Formula	Space group	Case	Functional	Remark	Result
glassy In$_{2}$O$_{3}$	-	In atom (bonded to 5 O and 1 H; to 6 O without the defect; 2.10 Å from the defect) at an O vacancy holding two H (charge +2; as one H on metal and a hydroxyl; the missing O was bonded to 4 In; nearest metals In at 2.1 Å, In at 2.5 Å, In at 2.8 Å, In at 2.9 Å and In at 3.5 Å)	LAK on r2SCAN geometries	such values missed their lab check, which had only other elements; a learned potential made the glass	¹¹⁵In NMR quadrupolar coupling parameter C_Q -194 MHz
glassy InGaZnO$_{4}$	-	O atom (bonded to 1 In, 1 Ga and 1 Zn; 3.60 Å from the defect) at an O vacancy holding one H (charge -1; as H on metal; the missing O was bonded to 1 In, 2 Ga and 1 Zn; nearest metals Zn at 1.8 Å, Ga at 2.2 Å, Ga at 2.4 Å, In at 2.5 Å and Ga at 2.9 Å)	r2SCAN	such values missed their lab check; a learned potential made the glass; it may ionize in a larger cell; metals trap two of the electrons, and in HSE06 such forms are almost never as stable as charge +1; includes a lasting rearrangement of the glass	NQCC C_Q for ¹⁷O 5.80 MHz; quadrupole asymmetry parameter η 0.25
gas-phase reaction SnMe(NMe2)3 → SnHMe(NMe2)2 + MeN=CH2	-	-	r2SCAN-D4//PBE0-D3(BJ)	not checked against measurements	single-step enthalpy barrier at 298 K 210.7 kJ/mol
interstitial Cu at the Σ7 (321)[-111] symmetric tilt grain boundary in diamond-cubic Si	-	charge state 0, one solute atom per 1.66 nm²	r2SCAN	not checked against measurements	min E$_{seg}$ vs. interstitial solute in bulk Si (E$_{seg}$ < 0: segregation favored) -0.70 eV
Zn_Hf near the a-HfO$_{2}$/a-InGaZn$_{4}$O$_{7}$ interface	-	z = 1.0 Å into a-HfO$_{2}$ (z = 0 at interface 1), bonding neighbors: 5 O	TASK	one site in one model; the glass itself may hold the carrier; the same calculation in HSE06 missed its lab check	trap energy E$_{T}$ − E$_{V}$ for the +2/0 transition, with respect to the a-InGaZn$_{4}$O$_{7}$ valence band 0.22 eV; trap energy E$_{T}$ − E$_{V}$ for the 0/-2 transition, with respect to the a-InGaZn$_{4}$O$_{7}$ valence band 0.57 eV
cubic ruthenium aluminide (RuAl)	Pm$\bar{3}$m, cubic	point defect In$_{\mathrm{Ru}}$	RPBE	not checked against measurements	defect formation energy relative to the lowest-energy In site at the Ru-rich limit where a native defect becomes spontaneous 1.05 eV; defect formation energy relative to the lowest-energy In site at the Al-rich limit where a native defect becomes spontaneous 0.00 eV; formation energy above that of the most favorable In site, for chemical potentials at the middle of their allowed range 0.01 eV
solid Ce(C5HMe4)3 (C5HMe4 has SMILES Cc1c(C)c(C)[cH-]c1C)	-	molecular solid crystallizing in R$\bar{3}$, primitive cell containing 2 formula units	rev-vdW-DF2	this method missed its lab check on differences between like compounds; melting and decomposition are ignored; this method overstates metal-organics' vapor pressures, on average over tenfold; this functional's sublimation energies depend on the pseudopotentials	log₁₀(P$_{sat}$/Pa) at 25 °C -8.9; log₁₀(P$_{sat}$/Pa) at 200 °C 0.8; log₁₀(P$_{sat}$/Pa) at 250 °C 2.3; log₁₀(P$_{sat}$/Pa) at 300 °C 3.6; sublimation temperature T$_{sub}$ at a vapour pressure of 1 mmHg 516 K
W/Rh(100) (single adatom)	-	-	r2SCAN+rVV10	this method missed its lab check on barriers; the adatom is metastable, as it's lower once it enters or rearranges the surface; the program warned about an electronic state	lowest hopping diffusion barrier 1.645 eV; exchange diffusion barrier with a surface atom 0.762 eV
clean (010) face of orthorhombic NiSi (Pnma, shortest axis b)	-	C atom (bonded to O and Co, and to Ni of the surface) of intact adsorbed CoCp(CO)2, adsorbed at a surface density of 0.89 × 10¹⁴ per cm²	RPBE ΔSCF on r2SCAN+rVV10 geometries	its lab check passed, but had no case like this; the thin slab distorts; the surface is metastable, as it has a lower form; partly dissociated, with a bond stretched by over 18%; a bond of the surface opens	Fermi-referenced C 1s XPS binding energy calibrated to a single measured peak 285.72 eV
polar orthorhombic (Pca21) Hf0.5Zr0.5O2 with Al on 12.5% of the cation sites, Ge on 6.25% of the cation sites and compensating vacancies on 3.12% of the O sites	-	stress-free, one quasi-random Hf13Zr13Al4Ge2O62 cell, single domain, axis 1 the long one and 3 along the polarization as counted from fluorite	r2SCAN+rVV10	not checked against measurements; the polar phase is strongly distorted	elastic constant C$_{11}$ 239 GPa; elastic constant C$_{22}$ 323 GPa; elastic constant C$_{33}$ 306 GPa; elastic constant C$_{23}$ 120 GPa; elastic constant C$_{13}$ 63 GPa; elastic constant C$_{12}$ 98 GPa
metal-ferroelectric-metal stack of (111)-oriented Pca2_1 Hf$_{0.5}$Zr$_{0.5}$O$_{2}$ and N-terminated VN(111) at zero bias	-	cation-ordered monodomain film of 6 cation layers, rocksalt VN electrodes strained to the film lattice, sharp interfaces, P relative to cubic fluorite	spin-polarized r2SCAN+rVV10 on geometries relaxed without spin	the same calculation in r2SCAN+rVV10 missed its lab check; the electrode is strained by up to 6.9%; an electrode reconstructed; includes any change in the interface's bonding	change in electron barrier height on polarisation reversal (pointing away from the electrode minus towards it) 0.16 eV
the gas-phase dissociative electron attachment e⁻ + AlMe2(iPr) → AlMe(iPr)⁻ + CH3	-	-	r2SCAN-D4//ωB97X-D3(BJ)	not checked against measurements	thermodynamic threshold energy at 0 K 2.42 eV
bare C54-TiSi2(001)	-	O atom (bonded to 2 Si and Ti of the surface) of reacted O2 (split into 2 × O (on Si and Ti)), coverage 0.64 per nm²	r2SCAN ΔSCF on r2SCAN+rVV10 geometries	not checked against measurements; the thin slab distorts; the surface is metastable, as it has a lower form; other products may be lower	O 1s binding energy shift relative to O bonded to 2 H in gas-phase H$_{2}$O, with the work function of the adsorbate-free surface added -4.71 eV; initial-state O 1s CLS vs O bonded to 2 H in H$_{2}$O(g), after adding Φ of the adsorbate-free surface 0.43 eV; screening contribution to the O 1s binding energy shift with respect to O bound to 2 H in gaseous H$_{2}$O, with the work function of the adsorbate-free surface added -5.14 eV
low-cristobalite SiO$_{2}$ (101) facet terminated by single silanols at 4.9/nm²	-	Sn atom (in C4H14N3Sn; bonded to 3 N, and to O of the surface) of the adsorbed product of the step O-Sn(NMe2)3* + NH3 → O-Sn(NH2)(NMe2)2* + HNMe2 (earlier: Sn(NMe2)4 binds at O-H and loses NMe2 as HNMe2), adsorbed at a surface density of 0.61 × 10¹⁴ per cm²	r2SCAN ΔSCF on r2SCAN+rVV10 geometries	not checked against measurements; the product may have lower forms	core-level Sn 3d5/2 binding-energy shift (relative to Sn bonded to 4 N in gaseous Sn(NMe2)4) 1.24 eV; initial-state part of the Sn 3d5/2 shift (relative to Sn bonded to 4 N in gaseous Sn(NMe2)4) 1.59 eV; final-state (screening) part of the Sn 3d5/2 shift (relative to Sn bonded to 4 N in gaseous Sn(NMe2)4) -0.35 eV
C-type yttrium oxide	-	nearest-neighbor O$_{\mathrm{i}}$–O$_{\mathrm{i}}$ pair, charge -2, atom: O with 4 Y at 2.16 to 2.23 Å and 6 O at 2.61 to 2.70 Å, part of the defect	r2SCAN	-	QTAIM atomic charge of O in the ground state -1.40 e; Δq$_{Bader}$(O) relative to the pristine bulk 0.07 e
hexagonal indium nitride (InN)	P6$_{3}$mc, hexagonal	threading mixed dislocation (TMD), 1/3⟨11-23⟩ dislocation on (1$\bar{1}$00), line parallel to [0001], energetically preferred core among those found, dipole separation 19 Å	r2SCAN	the same calculation in HSE06 missed its lab check; the cell has little or no gap, so it may not be converged	highest occupied electronic state of the two cores, referenced to the bulk valence band edge (bulk E$_{g}$ = 0.08 eV) 0.28 eV; energy of the lowest empty state with respect to the top of the bulk valence band, taken over both cores, at a bulk energy gap of 0.08 eV 0.31 eV